Computed values

Compound & System & Theory & Remark & Transition-state N–N bond length for the bond being broken [angstrom] & Absolute value of the transition-state imaginary frequency, frozen slab [cm⁻¹] & q$_{Bader}$(ads) at the TS [e] & Zero-point energy contribution to the forward activation barrier [eV] \\
\hline
the reaction (CH3)2NNH2* → N(CH3)2* + NH2* on Mo(110) precovered with 1.8 CH2CHCHCH2 per nm² & 1.12 nm² cell & rev-vdW-DF2 & the layer has a lower arrangement that the search missed & 1.80 & 551 & -0.25 & -0.10 \\